Crystal & Symmetry & Functional & Remark & Result \\
\hline
selenium monoxide & P1 & r2SCAN+rVV10 & - & density 4.13 g/cm³; energy above competing phases 44 meV/atom; cohesive energy 3.30 eV/atom \\
CrIr2O7 & P4/nmm & r2SCAN+rVV10 & the magnetic order is undecided & largest atomic moment 0.79 μB; magnetisation 0.00 T; size of the spin polarisation at Fermi level 0.00 % \\